{"formula": "SrGaGe", "sg": "P63/mmc", "case": "(10-13) surface", "xc": "r2SCAN meta-GGA", "surface energy [J m⁻²]": 0.69}
{"formula": "trigonal NiGeTeO₆", "sg": "P-31c", "xc": "r2SCAN+U+rVV10", "calculated density [g/cm3]": 6.25, "energy above the convex hull of competing phases [meV/atom]": 20}
{"formula": "tetragonal CuAuInGaTe₄", "sg": "I-4", "case": "(100) surface", "xc": "r2SCAN+rVV10", "surface energy [J m⁻²]": 0.65}
{"formula": "monoclinic La₂URu₂", "sg": "C2/c", "xc": "r2SCAN meta-GGA", "magnetic moment [μB/atom]": 0.00}
{"formula": "trigonal Ag₃In₂", "sg": "P-3m1", "xc": "r2SCAN meta-GGA", "calculated density [g/cm3]": 8.53, "energy above the convex hull of competing phases [meV/atom]": 107, "atomisation energy per atom [eV per atom]": 2.63, "N(EF) [per eV per atom]": 0.25}
{"formula": "Hf6CN2", "sg": "P-31m", "xc": "r2SCAN meta-GGA", "calculated density [g/cm3]": 13.00, "N(EF) [per eV per atom]": 0.70}
{"formula": "monoclinic TlCr₃S₅", "sg": "C2/m", "case": "(20-1) surface", "xc": "band alignment (HSE06, as a correction to r2SCAN+rVV10)", "remark": "about 0.4 eV more on a face of like energy", "minimum band offset relative to CdTe (HSE06) [eV]": -0.41}
{"formula": "trigonal ordered Mg₀.₈Cd₀.₂Se", "sg": "P3m1", "xc": "HSE06 hybrid DFT", "theoretical band-gap energy [eV]": 2.58}
{"formula": "NiGe2", "sg": "Cmce", "case": "interstitial Be", "xc": "r2SCAN meta-GGA", "change in total magnetization of the cell upon insertion of one Be atom [Bohr magnetons]": 0.00}
{"formula": "monoclinic YCuTeS", "sg": "P2₁/c", "xc": "r2SCAN meta-GGA", "electronic contribution to the dielectric constant from r2SCAN": 11.59}
{"formula": "alpha-BeO", "xc": "DD-r2SCANH", "difference between the lowest direct and fundamental band gaps (E_dir − Eg) in DD-r2SCANH [eV]": 0.00}
{"formula": "cubic SrAg₂₆F₂₇", "sg": "Fm-3m", "xc": "r2SCAN meta-GGA", "magnetic moment [μB/atom]": 0.00}
{"formula": "InVO4", "sg": "P-1", "xc": "r2SCAN meta-GGA", "calculated density [g/cm3]": 5.61, "energy above the convex hull of competing phases [meV/atom]": 54, "atomisation energy per atom [eV per atom]": 5.30, "experimental value": "InVO4 (phase not stated): density = 4.61 g/cm³ (crystalline phase)"}
{"formula": "hexagonal Ta₂Mn₃Si", "sg": "P6₃/mmc", "xc": "r2SCAN meta-GGA", "calculated density [g/cm3]": 11.39, "energy above the convex hull of competing phases [meV/atom]": -14, "atomisation energy per atom [eV per atom]": 5.37, "N(EF) [per eV per atom]": 0.74}
{"formula": "manganocolumbite (MnNb₂O₆)", "xc": "r2SCAN+U", "E_form [eV per atom]": -2.86}
{"formula": "Cs2MnAs2", "sg": "Ibam", "xc": "r2SCAN meta-GGA", "remark": "the magnetic order is undecided", "magnetic moment [μB/atom]": 0.60}